Computed values

Crystal, Symmetry, Theory, Shear modulus (VRH average) [GPa], Young's modulus (Voigt–Reuss–Hill average) [GPa], Elastic modulus C11 [GPa], Elastic modulus C12 [GPa], Elastic modulus C13 [GPa], Elastic modulus C33 [GPa]
Mo3RuSi4, P-6m2, PET-OMat-S (machine-learned potential), 95.71, 248.4, 270.1, 127.6, 188.9, 353.5